Calculated properties

Calculations on the reaction of RuCl₂(CO)₃ with HI to form RuClI(CO)₃ and HCl in the gas phase with transition-state theory with Eckart tunneling on PW6B95-D3(BJ)//ωB97X-D3(BJ) (remark: the same calculation in ωB97M-V missed its lab check on rates; in ωB97M-V at 300 °C it's limited by collisions, so only an upper bound; overstated, as the saddle lies below the reactants) yield a log10 of the rate constant in cm³ molecule⁻¹ s⁻¹ (100 °C, high-pressure limit) of -9.6, a log10 of the rate constant in cm³ molecule⁻¹ s⁻¹ (200 °C, high-pressure limit) of -9.6, a log10 of the rate constant in cm³ molecule⁻¹ s⁻¹ (300 °C, high-pressure limit) of -9.5 and a log10 of the rate constant in cm³ molecule⁻¹ s⁻¹ (400 °C, high-pressure limit) of -9.5.

With transition-state theory with Eckart tunneling on ωB97M-V//ωB97X-D3(BJ), we obtain for the vapor-phase ligand metathesis of WOF$_{4}$ with SiCl$_{4}$ giving WOClF$_{3}$ and SiCl$_{3}$F (remark: not checked against measurements; part of the path wasn't followed, so the barrier may be higher) a log10 of the rate constant in cm³ molecule⁻¹ s⁻¹ (100 °C, high-pressure limit) of -24.8, a log10 of the rate constant in cm³ molecule⁻¹ s⁻¹ (200 °C, high-pressure limit) of -22.7, a log10 of the rate constant in cm³ molecule⁻¹ s⁻¹ (300 °C, high-pressure limit) of -21.3 and a log10 of the rate constant in cm³ molecule⁻¹ s⁻¹ (400 °C, high-pressure limit) of -20.3.

Calculations on the gas-phase ligand exchange SiH2(OCH3)2 + SiH4 → SiH3OCH3 + SiH3OCH3 with transition-state theory with Eckart tunneling on PW6B95-D3(BJ)//ωB97X-D3(BJ) (remark: not checked against measurements; part of the path wasn't followed, so the barrier may be higher) yield a log10 of the rate constant in cm³ molecule⁻¹ s⁻¹ (100 °C, high-pressure limit) of -27.6, a log10 of the rate constant in cm³ molecule⁻¹ s⁻¹ (200 °C, high-pressure limit) of -24.6, a log10 of the rate constant in cm³ molecule⁻¹ s⁻¹ (300 °C, high-pressure limit) of -22.7 and a log10 of the rate constant in cm³ molecule⁻¹ s⁻¹ (400 °C, high-pressure limit) of -21.2.

With transition-state theory with Eckart tunneling on PBE0-D3(BJ)//ωB97X-D3(BJ), we obtain for the gas-phase ligand exchange Pt(CH3)3Cp + AlCl3 → Pt(CH3)2CpCl + Al(CH3)Cl2 (remark: not checked against measurements; a lower saddle may exist) a log10 of the rate constant in cm³ molecule⁻¹ s⁻¹ (100 °C, high-pressure limit) of -26.0, a log10 of the rate constant in cm³ molecule⁻¹ s⁻¹ (200 °C, high-pressure limit) of -23.8, a log10 of the rate constant in cm³ molecule⁻¹ s⁻¹ (300 °C, high-pressure limit) of -22.4 and a log10 of the rate constant in cm³ molecule⁻¹ s⁻¹ (400 °C, high-pressure limit) of -21.4.

Calculations on the gas-phase reaction MoO2Br2 + SiCl(OSiH3)3 → MoO2BrCl + SiBr(OSiH3)3 (second reactant: a molecular model of a chloride; surface modeled: silica) with transition-state theory with Eckart tunneling on ωB97M-V//ωB97X-D3(BJ) (remark: not checked against measurements) yield a log10 of the rate constant in cm³ molecule⁻¹ s⁻¹ (100 °C, high-pressure limit) of -33.2, a log10 of the rate constant in cm³ molecule⁻¹ s⁻¹ (200 °C, high-pressure limit) of -29.8, a log10 of the rate constant in cm³ molecule⁻¹ s⁻¹ (300 °C, high-pressure limit) of -27.5 and a log10 of the rate constant in cm³ molecule⁻¹ s⁻¹ (400 °C, high-pressure limit) of -25.8.

Calculations on the reaction of Al(C₂H₅)Cl₂ with HCl to form AlCl₃ and C₂H₆ in the gas phase with transition-state theory with Eckart tunneling on PW6B95-D3(BJ)//ωB97X-D3(BJ) (remark: the same calculation in ωB97M-V missed its lab check on rates) yield a log10 of the rate constant in cm³ molecule⁻¹ s⁻¹ (100 °C, high-pressure limit) of -14.8, a log10 of the rate constant in cm³ molecule⁻¹ s⁻¹ (200 °C, high-pressure limit) of -14.5, a log10 of the rate constant in cm³ molecule⁻¹ s⁻¹ (300 °C, high-pressure limit) of -14.2 and a log10 of the rate constant in cm³ molecule⁻¹ s⁻¹ (400 °C, high-pressure limit) of -14.1.

Calculations on the gas-phase protolysis Ir(CH2CHCHCH2)Cp + CH3OH → Ir(CH2CHCHCH2)(CH3O) + CpH with transition-state theory with Eckart tunneling on ωB97M-V//ωB97X-D3(BJ) (remark: this method missed its lab check on rates) yield a log10 of the rate constant in cm³ molecule⁻¹ s⁻¹ (100 °C, high-pressure limit) of -35.2, a log10 of the rate constant in cm³ molecule⁻¹ s⁻¹ (200 °C, high-pressure limit) of -30.8, a log10 of the rate constant in cm³ molecule⁻¹ s⁻¹ (300 °C, high-pressure limit) of -27.8 and a log10 of the rate constant in cm³ molecule⁻¹ s⁻¹ (400 °C, high-pressure limit) of -25.7.

Calculations on the gas-phase reaction MoOCl4 + Si(CH3)(OSiH3)3 → Mo(OSi(OSiH3)3)(CH3)Cl4 (second reactant: a molecular model of a methyl; surface modeled: a low-k organosilicate) with transition-state theory with Eckart tunneling on r2SCAN-D4//ωB97X-D3(BJ) (ωB97X-V for some structures) (remark: not checked against measurements; a lower saddle may exist) yield a log10 of the rate constant in cm³ molecule⁻¹ s⁻¹ (100 °C, high-pressure limit) of -44.3, a log10 of the rate constant in cm³ molecule⁻¹ s⁻¹ (200 °C, high-pressure limit) of -38.4, a log10 of the rate constant in cm³ molecule⁻¹ s⁻¹ (300 °C, high-pressure limit) of -34.5 and a log10 of the rate constant in cm³ molecule⁻¹ s⁻¹ (400 °C, high-pressure limit) of -31.8.

With transition-state theory with Eckart tunneling on PBE0-D3(BJ)//ωB97X-D3(BJ), we obtain for the vapor-phase oxidative addition (OA) step IrH(PF$_{3}$)$_{3}$ + Si$_{2}$H$_{6}$ → IrH(SiH$_{3}$)$_{2}$(PF$_{3}$)$_{3}$ (remark: the same calculation in ωB97M-V missed its lab check on rates; overstated, as the saddle lies below the reactants; may be far slower at low pressure) a log10 of the rate constant in cm³ molecule⁻¹ s⁻¹ (100 °C, high-pressure limit) of -14.1, a log10 of the rate constant in cm³ molecule⁻¹ s⁻¹ (200 °C, high-pressure limit) of -14.4, a log10 of the rate constant in cm³ molecule⁻¹ s⁻¹ (300 °C, high-pressure limit) of -14.5 and a log10 of the rate constant in cm³ molecule⁻¹ s⁻¹ (400 °C, high-pressure limit) of -14.6.

With transition-state theory with Eckart tunneling on PBE0-D3(BJ)//ωB97X-D3(BJ), we obtain for the protonolysis reaction Ni(CH$_{2}$CHCH$_{2}$)$_{2}$(g) + CH$_{3}$CH$_{2}$OH(g) → Ni(CH$_{2}$CHCH$_{2}$)(CH$_{3}$CH$_{2}$O)(g) + CH$_{3}$CHCH$_{2}$(g) (remark: the same calculation in ωB97M-V missed its lab check on rates) a log10 of the rate constant in cm³ molecule⁻¹ s⁻¹ (100 °C, high-pressure limit) of -20.5, a log10 of the rate constant in cm³ molecule⁻¹ s⁻¹ (200 °C, high-pressure limit) of -19.3, a log10 of the rate constant in cm³ molecule⁻¹ s⁻¹ (300 °C, high-pressure limit) of -18.5 and a log10 of the rate constant in cm³ molecule⁻¹ s⁻¹ (400 °C, high-pressure limit) of -17.9.

Calculations on the protonolysis reaction ReCl$_{5}$ + (CH$_{3}$)$_{3}$CNH$_{2}$ → Re((CH$_{3}$)$_{3}$CNH)Cl$_{4}$ + HCl in the gas phase with transition-state theory with Eckart tunneling on r2SCAN-D4//ωB97X-D3(BJ) (ωB97X-V for some structures) (remark: the same calculation in ωB97M-V missed its lab check on rates; strong spin-orbit coupling is left out) yield a log10 of the rate constant in cm³ molecule⁻¹ s⁻¹ (100 °C, high-pressure limit) of -14.1, a log10 of the rate constant in cm³ molecule⁻¹ s⁻¹ (200 °C, high-pressure limit) of -14.3, a log10 of the rate constant in cm³ molecule⁻¹ s⁻¹ (300 °C, high-pressure limit) of -14.4 and a log10 of the rate constant in cm³ molecule⁻¹ s⁻¹ (400 °C, high-pressure limit) of -14.5.

Calculations on Al(CH₃)₂Cl + (CH₃)₂NNH₂ → Al(CH₃N(CH₃)NH)(CH₃)Cl + CH₄ (protonolysis, gas phase) with transition-state theory with Eckart tunneling on CCSD(T)//ωB97X-D3(BJ) (remark: the same calculation in ωB97M-V missed its lab check on rates) yield a log10 of the rate constant in cm³ molecule⁻¹ s⁻¹ (100 °C, high-pressure limit) of -17.3, a log10 of the rate constant in cm³ molecule⁻¹ s⁻¹ (200 °C, high-pressure limit) of -17.0, a log10 of the rate constant in cm³ molecule⁻¹ s⁻¹ (300 °C, high-pressure limit) of -16.7 and a log10 of the rate constant in cm³ molecule⁻¹ s⁻¹ (400 °C, high-pressure limit) of -16.5.

Calculations on the gas-phase oxidative addition Ir(acac)(cod) + SiH$_{2}$Cl$_{2}$ → Ir(SiH$_{2}$Cl)(acac)(cod)Cl (acac: acetylacetonate, cod: 1,5-cyclooctadiene) with transition-state theory with Eckart tunneling on ωB97M-V//ωB97X-D3(BJ) (remark: this method missed its lab check on rates; may be far slower at low pressure) yield a log10 of the rate constant in cm³ molecule⁻¹ s⁻¹ (100 °C, high-pressure limit) of -21.6, a log10 of the rate constant in cm³ molecule⁻¹ s⁻¹ (200 °C, high-pressure limit) of -20.4, a log10 of the rate constant in cm³ molecule⁻¹ s⁻¹ (300 °C, high-pressure limit) of -19.6 and a log10 of the rate constant in cm³ molecule⁻¹ s⁻¹ (400 °C, high-pressure limit) of -19.0.

Calculations on the gas-phase ligand exchange TiCpCl3 + Al(CH3)3 → Ti(CH3)Cl3 + Al(CH3)2Cp with transition-state theory with Eckart tunneling on PW6B95-D3(BJ)//ωB97X-D3(BJ) (remark: not checked against measurements; a lower saddle may exist) yield a log10 of the rate constant in cm³ molecule⁻¹ s⁻¹ (100 °C, high-pressure limit) of -36.6, a log10 of the rate constant in cm³ molecule⁻¹ s⁻¹ (200 °C, high-pressure limit) of -32.4, a log10 of the rate constant in cm³ molecule⁻¹ s⁻¹ (300 °C, high-pressure limit) of -29.6 and a log10 of the rate constant in cm³ molecule⁻¹ s⁻¹ (400 °C, high-pressure limit) of -27.6.

With transition-state theory with Eckart tunneling on PBE0-D3(BJ)//ωB97X-D3(BJ), we obtain for the gas-phase protolysis Ti(OH)Br3 + H2O → Ti(OH)2Br2 + HBr (remark: the same calculation in ωB97M-V missed its lab check on rates) a log10 of the rate constant in cm³ molecule⁻¹ s⁻¹ (100 °C, high-pressure limit) of -18.3, a log10 of the rate constant in cm³ molecule⁻¹ s⁻¹ (200 °C, high-pressure limit) of -17.3, a log10 of the rate constant in cm³ molecule⁻¹ s⁻¹ (300 °C, high-pressure limit) of -16.6 and a log10 of the rate constant in cm³ molecule⁻¹ s⁻¹ (400 °C, high-pressure limit) of -16.1.

Calculations on the protonolysis reaction GeCl$_{3}$OCH$_{3}$(g) + CH$_{3}$OH(g) → GeCl$_{2}$(OCH$_{3}$)$_{2}$(g) + HCl(g) with transition-state theory with Eckart tunneling on r2SCAN-D4//ωB97X-D3(BJ) (remark: the same calculation in ωB97M-V missed its lab check on rates) yield a log10 of the rate constant in cm³ molecule⁻¹ s⁻¹ (100 °C, high-pressure limit) of -22.0, a log10 of the rate constant in cm³ molecule⁻¹ s⁻¹ (200 °C, high-pressure limit) of -20.6, a log10 of the rate constant in cm³ molecule⁻¹ s⁻¹ (300 °C, high-pressure limit) of -19.6 and a log10 of the rate constant in cm³ molecule⁻¹ s⁻¹ (400 °C, high-pressure limit) of -18.9.

With transition-state theory with Eckart tunneling on CCSD(T)//ωB97X-D3(BJ), we obtain for the gas-phase protolysis SiH2I2 + CH3C(O)OH → SiHI2OC(CH3)(O) + H2 (remark: the same calculation in ωB97M-V missed its lab check on rates; its basis overbinds saddles with such heavy atoms, so the barrier is probably too low) a log10 of the rate constant in cm³ molecule⁻¹ s⁻¹ (100 °C, high-pressure limit) of -26.4, a log10 of the rate constant in cm³ molecule⁻¹ s⁻¹ (200 °C, high-pressure limit) of -24.1, a log10 of the rate constant in cm³ molecule⁻¹ s⁻¹ (300 °C, high-pressure limit) of -22.6 and a log10 of the rate constant in cm³ molecule⁻¹ s⁻¹ (400 °C, high-pressure limit) of -21.5.

Calculations on the gas-phase ligand exchange MoH(O)2Cl + SiH4 → MoH2(O)2 + SiH3Cl with transition-state theory with Eckart tunneling on r2SCAN-D4//ωB97X-D3(BJ) (remark: not checked against measurements) yield a log10 of the rate constant in cm³ molecule⁻¹ s⁻¹ (100 °C, high-pressure limit) of -25.0, a log10 of the rate constant in cm³ molecule⁻¹ s⁻¹ (200 °C, high-pressure limit) of -22.5, a log10 of the rate constant in cm³ molecule⁻¹ s⁻¹ (300 °C, high-pressure limit) of -20.9 and a log10 of the rate constant in cm³ molecule⁻¹ s⁻¹ (400 °C, high-pressure limit) of -19.7.

Calculations on the vapor-phase ligand metathesis of Si(CH$_{2}$CH$_{3}$)$_{3}$(CH$_{3}$) with Zn(C$_{2}$H$_{5}$)$_{2}$ giving Si(CH$_{2}$CH$_{3}$)$_{4}$ and Zn(C$_{2}$H$_{5}$)(CH$_{3}$) with transition-state theory with Eckart tunneling on PW6B95-D3(BJ)//ωB97X-D3(BJ) (remark: not checked against measurements) yield a log10 of the rate constant in cm³ molecule⁻¹ s⁻¹ (100 °C, high-pressure limit) of -45.2, a log10 of the rate constant in cm³ molecule⁻¹ s⁻¹ (200 °C, high-pressure limit) of -39.3, a log10 of the rate constant in cm³ molecule⁻¹ s⁻¹ (300 °C, high-pressure limit) of -35.3 and a log10 of the rate constant in cm³ molecule⁻¹ s⁻¹ (400 °C, high-pressure limit) of -32.6.

Calculations on the vapor-phase ligand metathesis of NbBr$_{5}$ with SiH$_{2}$I$_{2}$ giving NbBr$_{4}$I and SiH$_{2}$BrI with transition-state theory with Eckart tunneling on PW6B95-D3(BJ)//ωB97X-D3(BJ) (remark: not checked against measurements) yield a log10 of the rate constant in cm³ molecule⁻¹ s⁻¹ (100 °C, high-pressure limit) of -22.9, a log10 of the rate constant in cm³ molecule⁻¹ s⁻¹ (200 °C, high-pressure limit) of -21.5, a log10 of the rate constant in cm³ molecule⁻¹ s⁻¹ (300 °C, high-pressure limit) of -20.5 and a log10 of the rate constant in cm³ molecule⁻¹ s⁻¹ (400 °C, high-pressure limit) of -19.8.

Calculations on the gas-phase addition reaction Rh[MeC(NMe)2](CO)$_{2}$ + HF → RhH[MeC(NMe)2]F(CO)$_{2}$ (Me-amd: N,N'-dimethylacetamidinate) with transition-state theory with Eckart tunneling on ωB97M-V//ωB97X-D3(BJ) (remark: this method missed its lab check on rates; may be far slower at low pressure) yield a log10 of the rate constant in cm³ molecule⁻¹ s⁻¹ (100 °C, high-pressure limit) of -36.0, a log10 of the rate constant in cm³ molecule⁻¹ s⁻¹ (200 °C, high-pressure limit) of -31.2, a log10 of the rate constant in cm³ molecule⁻¹ s⁻¹ (300 °C, high-pressure limit) of -28.0 and a log10 of the rate constant in cm³ molecule⁻¹ s⁻¹ (400 °C, high-pressure limit) of -25.7.

With transition-state theory with Eckart tunneling on PW6B95-D3(BJ)//ωB97X-D3(BJ), we obtain for Cu(dmap)2 + OH → Cu(CH$_{3}$N(CH$_{3}$)CHCH(CH$_{3}$)O)(dmap) + H$_{2}$O in the gas phase (dmap: 1-dimethylamino-2-propoxide) (remark: not checked against measurements; spin-contaminated; overstated, as the saddle lies below the reactants) a log10 of the rate constant in cm³ molecule⁻¹ s⁻¹ (100 °C, high-pressure limit) of -11.1, a log10 of the rate constant in cm³ molecule⁻¹ s⁻¹ (200 °C, high-pressure limit) of -11.6, a log10 of the rate constant in cm³ molecule⁻¹ s⁻¹ (300 °C, high-pressure limit) of -12.0 and a log10 of the rate constant in cm³ molecule⁻¹ s⁻¹ (400 °C, high-pressure limit) of -12.2.

Calculations on the vapor-phase ligand metathesis of SiHCl$_{3}$ with SiF$_{4}$ giving SiHCl$_{2}$F and SiClF$_{3}$ with transition-state theory with Eckart tunneling on PW6B95-D3(BJ)//ωB97X-D3(BJ) (remark: not checked against measurements) yield a log10 of the rate constant in cm³ molecule⁻¹ s⁻¹ (100 °C, high-pressure limit) of -36.3, a log10 of the rate constant in cm³ molecule⁻¹ s⁻¹ (200 °C, high-pressure limit) of -31.6, a log10 of the rate constant in cm³ molecule⁻¹ s⁻¹ (300 °C, high-pressure limit) of -28.6 and a log10 of the rate constant in cm³ molecule⁻¹ s⁻¹ (400 °C, high-pressure limit) of -26.4.

Calculations on the gas-phase ligand exchange Ni(CH2CHCH2)Cp + SiCl4 → NiCpCl + SiCl3CH2CHCH2 with transition-state theory with Eckart tunneling on PW6B95-D3(BJ)//ωB97X-D3(BJ) (remark: not checked against measurements; needs a change of spin, so may be far slower; another path, which needs no crossing of spins, may set the rate) yield a log10 of the rate constant in cm³ molecule⁻¹ s⁻¹ (100 °C, triplet path, high-pressure limit) of -29.1, a log10 of the rate constant in cm³ molecule⁻¹ s⁻¹ (200 °C, triplet path, high-pressure limit) of -26.0, a log10 of the rate constant in cm³ molecule⁻¹ s⁻¹ (300 °C, triplet path, high-pressure limit) of -23.9 and a log10 of the rate constant in cm³ molecule⁻¹ s⁻¹ (400 °C, triplet path, high-pressure limit) of -22.5.

Calculations on the gas-phase abstraction reaction of O atoms with Nb(CH$_{3}$)$_{3}$Cl$_{2}$ to give Nb(CH$_{2}$)(CH$_{3}$)$_{2}$Cl$_{2}$ and OH with transition-state theory with Eckart tunneling on PW6B95-D3(BJ)//ωB97X-D3(BJ) (remark: not checked against measurements; the pair may be trapped as a complex) yield a log10 of the rate constant in cm³ molecule⁻¹ s⁻¹ (100 °C, high-pressure limit) of -11.9, a log10 of the rate constant in cm³ molecule⁻¹ s⁻¹ (200 °C, high-pressure limit) of -11.7, a log10 of the rate constant in cm³ molecule⁻¹ s⁻¹ (300 °C, high-pressure limit) of -11.6 and a log10 of the rate constant in cm³ molecule⁻¹ s⁻¹ (400 °C, high-pressure limit) of -11.4.

Calculations on the gas-phase ligand exchange Rh(C2H4)2(acac) + AlCl3 → Rh(C2H4)2Cl + Al(acac)Cl2 (acac: acetylacetonate) with transition-state theory with Eckart tunneling on PBE0-D3(BJ)//ωB97X-D3(BJ) (remark: not checked against measurements; overstated, as the saddle lies below the reactants; another path may be far faster) yield a log10 of the rate constant in cm³ molecule⁻¹ s⁻¹ (100 °C, high-pressure limit) of -11.5, a log10 of the rate constant in cm³ molecule⁻¹ s⁻¹ (200 °C, high-pressure limit) of -12.3, a log10 of the rate constant in cm³ molecule⁻¹ s⁻¹ (300 °C, high-pressure limit) of -12.8 and a log10 of the rate constant in cm³ molecule⁻¹ s⁻¹ (400 °C, high-pressure limit) of -13.1.

With transition-state theory with Eckart tunneling on r2SCAN-D4//ωB97X-D3(BJ), we obtain for the gas-phase abstraction Ru(cymene)(tmm) + CH$_{3}$ → Ru(cyclo[C(CH(CH$_{2}$)(CH$_{3}$))CHCHC(CH$_{3}$)CHCH])(tmm) + CH$_{4}$ (cymene: p-cymene, tmm: trimethylenemethane) (remark: not checked against measurements) a log10 of the rate constant in cm³ molecule⁻¹ s⁻¹ (100 °C, high-pressure limit) of -18.0, a log10 of the rate constant in cm³ molecule⁻¹ s⁻¹ (200 °C, high-pressure limit) of -17.2, a log10 of the rate constant in cm³ molecule⁻¹ s⁻¹ (300 °C, high-pressure limit) of -16.5 and a log10 of the rate constant in cm³ molecule⁻¹ s⁻¹ (400 °C, high-pressure limit) of -16.1.

Calculations on the gas-phase silylation Ir(EtCp)(CO)2 + SiH4 → Ir(SiH3)(CO)2 + EtCpH (EtCpH: 1-ethylcyclopentadiene) with transition-state theory with Eckart tunneling on ωB97M-V//ωB97X-D3(BJ) (remark: not checked against measurements) yield a log10 of the rate constant in cm³ molecule⁻¹ s⁻¹ (100 °C, high-pressure limit) of -31.2, a log10 of the rate constant in cm³ molecule⁻¹ s⁻¹ (200 °C, high-pressure limit) of -27.5, a log10 of the rate constant in cm³ molecule⁻¹ s⁻¹ (300 °C, high-pressure limit) of -25.1 and a log10 of the rate constant in cm³ molecule⁻¹ s⁻¹ (400 °C, high-pressure limit) of -23.3.

Calculations on the gas-phase insertion Sn(CH3)4 + SiF2 → Sn(SiF2CH3)(CH3)3 with transition-state theory with Eckart tunneling on ωB97M-V//ωB97X-D3(BJ) (remark: this method missed its lab check on rates; may be far slower at low pressure) yield a log10 of the rate constant in cm³ molecule⁻¹ s⁻¹ (100 °C, high-pressure limit) of -26.7, a log10 of the rate constant in cm³ molecule⁻¹ s⁻¹ (200 °C, high-pressure limit) of -24.0, a log10 of the rate constant in cm³ molecule⁻¹ s⁻¹ (300 °C, high-pressure limit) of -22.3 and a log10 of the rate constant in cm³ molecule⁻¹ s⁻¹ (400 °C, high-pressure limit) of -21.0.